Simulation summary

amorphous InGaZnO4 of low density (5.53 g/cm³), O atom (bonded to 1 In, 1 Ga and 1 Zn; 2.44 Å from the defect) at an O vacancy holding one H (charge -1; as H on metal; the missing O was bonded to 1 Ga and 2 Zn; nearest metals Ga at 1.6 Å, Zn at 2.4 Å, Zn at 2.8 Å, Zn at 3.3 Å and Ga at 3.3 Å) by HSE06 on r2SCAN geometries (remark: such values missed their lab check; a learned potential made the glass; metals trap two of the electrons, and in HSE06 such forms are almost never as stable as charge +1) → quadrupole coupling C_Q of ¹⁷O 4.58 MHz